First-principles data

According to DFT (r2SCAN), RhZnAl₂(116) [I4/mmm] has a surface energy σ of 1.06 J m-2.

At the r²SCAN+rVV10 level, LiAg₂SbS₄(112) [I4̄] shows a surface energy σ of 0.47 J m-2.